DFT results

organosilicate glass (SiCOH) with one methyl group to each Si (modelled as Si22C22O33H66), reaction Si-O + NH3 → Si-NH2 + H-O of one molecule with one Si-O bond, at one 1.63 Å bond picked as typical, with the attacked Si bonded to 3 O and 1 C, and the leaving O to 2 Si at an angle of 148° to the bond by PBE0-D3(BJ) on r2SCAN+rVV10 geometries (remark: the glass is a bond-switching model) → calculated Eg (Γ point, unreacted cell without the molecule) 7.66 eV, calculated band gap Eg of the simulation cell (Γ point, pre-reactive complex) 7.06 eV, calculated band gap Eg at Γ for the transition structure 6.83 eV, calculated Eg (supercell, Γ, product state) 7.49 eV